Calculated properties

formula & symmetry & case & functional & remark & surface energy γ [J/m²] \\
\hline
InBP2 & R3m & (11-20) surface, 3.7 Å film & PET-MAD-S 1.6 (machine-learned potential) & - & 0.24 \\
tetragonal CrAu$_4$ (110) & I4/m, No. 87 & 9.2 Å thick film & CHGNet 0.3.0 (machine-learned potential) & - & 0.39 \\
trigonal ordered Mg$_{0.5}$Zn$_{0.5}$Se (11$\bar{2}$0) & P3m1, No. 156 & 6.1 Å thick film & DFT (PBEsol) & - & 0.43 \\
W2MoSi6 & Immm & (001) surface, 9.7 Å film & r2SCAN meta-GGA & doubtful: it includes the strain energy of another functional's geometry & 2.89 \\
monoclinic GaAlS$_3$ (100) & C2/m, No. 12 & 15.1 Å thick film & PBEsol+D3 & doubtful: it includes the strain energy of another functional's geometry & 0.41 \\
tetragonal ScAuGe (100) & P4/nmm, No. 129 & 9.5 Å thick film & DFT (PBEsol) & doubtful: it includes the strain energy of another functional's geometry & 0.93 \\
B2 TiZn (110) & Pm$\bar{3}$m, No. 221 & 11.0 Å thick film & DFT (PBEsol) & - & 2.12 \\
orthorhombic CoAuSi$_2$ (100) & Pmn2$_1$, No. 31 & 3.5 Å thick film & SevenNet-l3i5 (machine-learned potential) & - & 0.96 \\
CsCl-type CoAl (110) & - & 12.0 Å thick film & DFT (PBE) & doubtful: it includes the strain energy of another functional's geometry & 2.09 \\
IrO2 & P42/mnm & (100) surface, 6.7 Å film & MACE-MPA-0 (machine-learned potential) & - & 1.70 \\
FeB-type ZrSi (100) & - & 6.9 Å thick film & PET-OMAD-S (machine-learned potential) & - & 2.38 \\
FeNiGe2 & Pmn21 & (010) surface, 16.4 Å film & DFT (PBE) & doubtful: it includes the strain energy of another functional's geometry & 2.14 \\
rhombohedral ordered AlAs$_{0.5}$Sb$_{0.5}$ (11$\bar{2}$0) & R3m, No. 160 & 6.2 Å thick film & WC & doubtful: it includes the strain energy of another functional's geometry & 0.68 \\
pyrite-type CdS$_2$ (001) & Pa$\bar{3}$, No. 205 & 12.6 Å thick film & CHGNet 0.3.0+D3(BJ) (machine-learned potential) & - & 0.37 \\
FeBiI & Pmn21 & (100) surface, 3.7 Å film & DFT (PBE) & - & 0.32 \\
HfAuGa & P-6m2 & (11-20) surface, 6.7 Å film & vdW-DF2 & doubtful: it includes the strain energy of another functional's geometry & 1.07 \\
tetragonal YInN$_2$ (110) & P4/mmm, No. 123 & 9.5 Å thick film & DFT (PBEsol) & - & 0.93 \\
bridgmanite (MgSiO$_3$) & - & (001) surface, 7.1 Å thick film & rigid-ion Morse (force field) & - & 1.85 \\
trigonal InGaBP$_3$ (11$\bar{2}$0) & P3m1, No. 156 & 7.5 Å thick film & PBE+D3 & doubtful: it includes the strain energy of another functional's geometry & 0.47 \\
tetragonal HfO$_2$ (100) & - & 5.3 Å thick film & vdW-DF-cx & - & 2.16 \\
Mg3HgSTe3 & P3m1 & (11-20) surface, 8.9 Å film & PET-MAD-S 1.6 (machine-learned potential) & - & 0.26 \\
tetragonal ordered Ge$_{0.5}$Si$_{0.5}$O$_2$ (100) & P$\bar{4}$2$_1$m, No. 113 & 8.6 Å thick film & r2SCAN meta-GGA & doubtful: it includes the strain energy of another functional's geometry & 1.28 \\
GaAlNAs & P3m1 & (11-20) surface, 7.2 Å film & DFT (PBEsol) & doubtful: it includes the strain energy of another functional's geometry & 0.26 \\
tetragonal SrCu$_2$Sb$_2$ (100) & P4/nmm, No. 129 & 6.8 Å thick film & PET-OMat-S (machine-learned potential) & - & 0.51 \\